Formula & Space group & Functional & Result \\
\hline
Li2SrO2 & P-3m1, no. 164 & DD-PBE0 & computed energy gap 6.87 eV \\
δ-TiCu & - & OFR2 & DOS near E_F (about ±0.4 eV) 1.201 states/eV per atom \\